When the bound He–vacancy pair, with the vacancy on the Pd site, in palladium silicide (Pd₂Si) in P6̄2m (most favorable of the nonequivalent Pd sites, He surrounded by 5 Si and 12 Pd atoms) is calculated with DFT-r2SCAN, the ħω_min of the three He normal modes (frozen host) is 47 meV, the He vibrational energy ħω (middle of three modes, frozen host lattice) is 55 meV and the highest vibrational mode energy ħω of He (host atoms fixed) is 56 meV.